Simulation summary

BaCuSF (P4/nmm) by HSE06 -> theoretical min. direct gap 2.76 eV [experimental value: band gap = 3.2 eV (298 K, bulk sample, undoped)]